At the r2SCAN meta-GGA level, Sb substituting for Si at the coincidence interface of B20 CoSi(001) with Ta-terminated WC-type TaN(0001) (one solute atom per 1.54 nm², matched at 8:21 surface cells, rotated by 0°, TaN strained by -0.5% and -1.5%) (remark: not checked against measurements; an idealized interface, with no sites tried inside the TaN; the host has moments that may be an artifact; the interface was relaxed in a higher electronic state; the conductor would break within itself first) shows a ΔEFS of a substitutional solute, bulk CoSi site to CoSi fracture surface (negative if bound) of -3.12 eV.
According to r2SCAN meta-GGA, As in place of Si at the CoSi(001) (B20) / TiN(111) (Ti-terminated) coincidence interface (one solute atom per 1.15 nm², matched at 6:15 surface cells, rotated by 0°, TiN strained by 1.5% and -2.4%) (remark: not checked against measurements; an idealized interface, with no sites tried inside the TiN; the host has moments that may be an artifact; the interface was relaxed in a higher electronic state; the conductor would break within itself first) has a segregation energy at the TiN fracture surface relative to substitutional solute in bulk CoSi (negative if favourable) of -1.51 eV.
According to r2SCAN meta-GGA, Si substituting for Co at the coincidence interface of B20 CoSi(001) with Ti(0001) (one antisite atom per 1.15 nm², matched at 6:15 surface cells, rotated by 0°, Ti strained by 3.4% and -0.5%) (remark: not checked against measurements; an idealized interface, with no sites tried inside the Ti; the partner has distorted; a lower, rearranged form isn't counted; may not be fully relaxed; the host has moments that may be an artifact; the interface was relaxed in a higher electronic state; the conductor would break within itself first) has a free-surface segregation energy from a substitutional site in bulk CoSi (negative if bound) (antisite atom on the Ti fracture surface) of -2.96 eV.
At the r2SCAN+rVV10 level, Cl substituting for Co at the coincidence interface of B20 CoSi(001) with two sheets of graphene (one solute atom per 0.77 nm², matched at 4:15 surface cells, rotated by 15°, graphene strained by 0.8% and -3%) (remark: not checked against measurements; an idealized interface, with no sites tried inside the graphene; may not be fully relaxed; the host has moments that may be an artifact; the interface was relaxed in a higher electronic state) shows a ΔEFS of a substitutional solute, bulk CoSi site to CoSi fracture surface (negative if bound) of -7.90 eV.